{"formula": "gas-phase ion-pair formation e⁻ + RuCpMe(CO)2 → RuCpMe(CO)⁻ + CO⁺ + e⁻", "xc": "ωB97M-V//ωB97X-D3(BJ)", "remark": "not checked against measurements", "thermochemical threshold energy at 0 K [eV]": 14.87}
{"formula": "the gas-phase ion-pair formation e⁻ + Ca(O2CH) → Ca⁺ + O2CH⁻ + e⁻", "xc": "CCSD(T)//ωB97X-D3(BJ)", "remark": "not checked against measurements", "thermochemical threshold energy at 0 K [eV]": 7.39}
{"formula": "the gas-phase dissociative ionization e⁻ + InHBr → InH + Br⁺ + 2 e⁻", "xc": "r2SCAN-D4//ωB97X-D3(BJ)", "remark": "not checked against measurements", "thermochemical threshold energy at 0 K [eV]": 14.28}
{"formula": "ionizing collision of an electron with a free VOF₃ molecule producing VF₃ + O⁺ + 2e", "xc": "B2GP-PLYP-D3(BJ)//ωB97X-D3(BJ)", "remark": "not checked against measurements", "thermochemical threshold energy at 0 K [eV]": 19.89}